Ca$_{3}$PtNi$_{8}$ (R$\bar{3}$m) by DFT-PBEsol (remark: doubtful: it relaxed to a cell whose proportions differ from the given one's by over 8%) => density of states within about 0.4 eV of the Fermi energy 1.080 states/eV per atom, spin polarization around the Fermi energy -25.64 %, highest spin magnetic moment among all atomic sites 0.381 μ_B
Cd5SSeTe3 (R3m), (11-20) surface, 8.9 Å film by DFT-HSE06 => computed bandgap 2.18 eV
Ir$_{2}$Ni$_{3}$ (R$\bar{3}$m) by DFT-PBEsol (remark: doubtful: two programs disagree under PBEsol) => net spin moment 0.07 Bohr magnetons per atom
VSeSN$_{3}$Cl$_{2}$ (P$\bar{1}$) by r2SCAN+D3(BJ) => mean atomic volume 18.6 A^3/atom
PtK2RbO4(100) surface (I-4m2), 12.7 Å thin film by DFT-PBEsol => work function Φ 4.47 eV
MnHfAs2O8 (I-4m2) by DFT-r2SCAN (remark: not the ground state) => unit-cell edge length a 6.750 Å, unit-cell parameter c 6.133 Å
Pd12CuSn6 (R-3), neutral Sn vacancy, 38-atom cell, from the pure elements by DFT-r2SCAN => defect formation energy 2.35 eV
Pb$_{2}$CdS$_{2}$Se (I4/mmm) by PET-OMat-S (machine-learned potential) => isotropic shear modulus μ (Hill approximation) 24.27 GPa, Young's modulus (Voigt–Reuss–Hill average) 63.26 GPa, C$_{11}$ 85.74 GPa, C$_{12}$ 46.74 GPa, C$_{13}$ 26.93 GPa, C$_{33}$ 109.9 GPa